Computed values

CrB4 (Immm) (-0.8% biaxial strain in the (001) plane) was studied in vdW-DF3-opt1, where its D(E) averaged from about 0.2 eV below to about 0.2 eV above E_F equals 0.099 states/eV per atom, its E_strain equals 1.971 meV per atom and its average in-plane normal stress (+ tensile, − compressive) equals -5.445 GPa.
Within MS2, tetragonal yttrium dicarbide (+2% uniaxial deformation along [110]) is found to have a D(E) averaged from about 0.2 eV below to about 0.2 eV above E_F of 0.255 states/eV per atom and an average Fermi velocity of 9.270 10⁵ m/s.
HfIrCu (Cmcm) (-0.8% biaxial strain in the (010) plane) was studied in DFT (r2SCAN), where its D(E) averaged from about 0.2 eV below to about 0.2 eV above E_F equals 0.551 states/eV per atom, its E_strain equals 1.826 meV per atom and its average in-plane normal stress (+ tensile, − compressive) equals -2.305 GPa.
Within vdW-DF3-opt1, MgPt2In (I4/mmm) is found to have a D(E) averaged from about 0.2 eV below to about 0.2 eV above E_F of 0.251 states/eV per atom and an average Fermi velocity of 9.896 10⁵ m/s.
GaInSSe (R3m) (on the lattice of ScInSSe) was studied in DFT-PBEsol, where its D(E) averaged from about 0.2 eV below to about 0.2 eV above E_F equals 0.133 states/eV per atom.
W4TiC5 (P-6m2) was studied in r2SCAN+SOC, where its D(E) averaged from about 0.2 eV below to about 0.2 eV above E_F equals 0.275 states/eV per atom, its largest single-site spin moment (m_max) equals 0.426 μB and its largest orbital moment magnitude on any atom equals 0.014 μB.
Within DFT (LDA), BaPt2As (I-42d) (-1% uniaxial strain along [110]) (remark: doubtful) is found to have a D(E) averaged from about 0.2 eV below to about 0.2 eV above E_F of 0.275 states/eV per atom.
Within DFT (r2SCAN), LaNiCuGa (R3m) (+3% uniaxial deformation along [1-100]) is found to have a D(E) averaged from about 0.2 eV below to about 0.2 eV above E_F of 0.674 states/eV per atom, an average Fermi velocity of 3.988 10⁵ m/s, an E_strain of 5.530 meV per atom and a uniaxial stress (tension positive) of 3.046 GPa.
CGe5Si2 (Pmm2) was studied in hybrid DFT (HSE06), where its D(E) averaged from about 0.2 eV below to about 0.2 eV above E_F equals 0.023 states/eV per atom.
Within DFT (r2SCAN), scandium antimonide (P6_3/mmc) is found to have a D(E) averaged from about 0.2 eV below to about 0.2 eV above E_F of 0.091 states/eV per atom.
TaCr2N (Cmmm) was studied in DFT (r2SCAN), where its D(E) averaged from about 0.2 eV below to about 0.2 eV above E_F equals 0.672 states/eV per atom and its average Fermi velocity equals 3.306 10⁵ m/s.
ZrPtS4 (Cm) was studied in r2SCAN+D3(BJ), where its D(E) averaged from about 0.2 eV below to about 0.2 eV above E_F equals 0.290 states/eV per atom.
Within DFT-PBEsol, ZrIr2Zn (P4/mmm) (ε_biax = +1.5% in the (110) plane, all other strains zero) is found to have a D(E) averaged from about 0.2 eV below to about 0.2 eV above E_F of 0.236 states/eV per atom, an average Fermi velocity of 5.663 10⁵ m/s, an E_strain of 10.91 meV per atom and an average in-plane normal stress (+ tensile, − compressive) of 7.426 GPa.
Ti6PdPt (Pm-3) (+2.25% isotropic strain within the (110) plane) was studied in WC, where its D(E) averaged from about 0.2 eV below to about 0.2 eV above E_F equals 1.315 states/eV per atom.
Within r2SCAN+rVV10+SOC, AuCu2Zn (I4/mmm) is found to have a D(E) averaged from about 0.2 eV below to about 0.2 eV above E_F of 0.276 states/eV per atom and an average Fermi velocity of 11.69 10⁵ m/s.
NiAs-type scandium monotelluride was studied in WC, where its D(E) averaged from about 0.2 eV below to about 0.2 eV above E_F equals 0.807 states/eV per atom and its average Fermi velocity equals 3.301 10⁵ m/s.
CoBiS (Pmn2_1) (+0.75% isotropic strain within the (010) plane) was studied in DFT (r2SCAN), where its D(E) averaged from about 0.2 eV below to about 0.2 eV above E_F equals 0.266 states/eV per atom, its E_strain equals 1.183 meV per atom and its average in-plane normal stress (+ tensile, − compressive) equals 1.406 GPa.
CuTl3Sb2Te2 (P-4m2) was studied in DFT (r2SCAN), where its D(E) averaged from about 0.2 eV below to about 0.2 eV above E_F equals 0.122 states/eV per atom.
Within OFR2, Sc2AuO2 (I4/mmm) is found to have a D(E) averaged from about 0.2 eV below to about 0.2 eV above E_F of 0.163 states/eV per atom.
Within hybrid DFT (HSE06), ZrSi2CGe2 (Imm2) (remark: doubtful) is found to have a D(E) averaged from about 0.2 eV below to about 0.2 eV above E_F of 0.239 states/eV per atom.
Within hybrid DFT (HSE06), Cu2Ti (Cmcm) is found to have a D(E) averaged from about 0.2 eV below to about 0.2 eV above E_F of 0.184 states/eV per atom.
Within hybrid DFT (HSE06), Y2NO (R-3m) (at the lattice parameters of Sc2NO) is found to have a D(E) averaged from about 0.2 eV below to about 0.2 eV above E_F of 0.166 states/eV per atom and an average Fermi velocity of 10.95 10⁵ m/s.
Within WC, zirconium disilicide (I4/mmm) is found to have a D(E) averaged from about 0.2 eV below to about 0.2 eV above E_F of 0.801 states/eV per atom, an average Fermi velocity of 4.693 10⁵ m/s and an energy per atom referenced to the Cmcm structure of 276.9 meV per atom.
Mg2RuZn (Imm2) was studied in DFT-PBEsol, where its D(E) averaged from about 0.2 eV below to about 0.2 eV above E_F equals 0.488 states/eV per atom, its average Fermi velocity equals 4.649 10⁵ m/s, its Hill shear modulus equals 43.44 GPa, its polycrystalline Young's modulus (Hill) equals 111.8 GPa, its Drude plasma energy ħω_p averaged over directions equals 4.540 eV and its direction-averaged ρλ equals 12.31 10⁻¹⁶ Ω m².